Computed values

Calculations on N4Na2ThU in P2/m with r2SCAN yield a computed smallest direct gap including spin–orbit coupling (SOC) of 1.11 eV.